- Cd<sub>5</sub>Zn<sub>3</sub>SSe<sub>7</sub> in R3m, neutral Zn vacancy defect (VZn) (site 3 of 3), 48-atom cell, from the pure elements: PBEsol defect formation energy 3.35 eV
- ZrNbZn6 in P4/mmm, Ag substituting for Zn (next to 4 Nb and 8 Zn), 1 in 24: HSE06 (remark: doubtful: it includes the strain energy of another functional's geometry) ΔE<sub>sub</sub> 1.06 eV
- HfTiV<sub>2</sub>O<sub>8</sub> (010) surface in Cmmm, 9.9 Å film: HSE06 net magnetic moment μ 0.17 μB/atom
- Sc<sub>4</sub>PS<sub>4</sub> in I4/m, neutral S vacancy defect (VS), 36-atom cell: r2SCAN mean outward relaxation of the nearest neighbours around the defect 0.043 Å, largest atomic shift in the host crystal 0.074 Å
- Ba<sub>3</sub>ZrRu<sub>2</sub>O<sub>9</sub> in P6<sub>3</sub>/mmc, Cl-on-O substitution (ClO) (next to 2 Ru), 1 in 18: rMS-RPBEl near-Fermi-level density of states (DOS, window half-width ≈ 0.4 eV) 0.415 states/eV per atom
- NiCuAl3 in R3m: SevenNet-0 (machine-learned potential) (remark: without LO-TO splitting) highest Γ-point phonon frequency 372 cm⁻¹
- VO2 in Pbca: r2SCAN enthalpy of formation -2.62 eV atom⁻¹ [observed: V2O4 (P21/c): formation enthalpy = -342 kcal/mol (298 K)]
- MoReS<sub>3</sub>Te in Pm: vdW-DF2 (remark: doubtful: it includes the strain energy of another functional's geometry) enthalpy of formation -0.34 eV atom⁻¹